1. α-cristobalite SiO2(101) with 4.9 single silanols per nm², band of the antisymmetric Ir-C stretch of CH bonded to two C and Ir (mixed with the rock of CH2 bonded to two C; the lower in wavenumber of 2 such; one mode per cell) at the reacting site after the step O-H* + Ir(EtCp)(cod) → O-Ir(cod)* + EtCpH (cod = 1,5-cyclooctadiene), 1.6 nm² cell: DFT-PBEsol (remark: another conformer than in r2SCAN+rVV10; the product may have lower forms) mean length of the stretching bonds 2.071 Å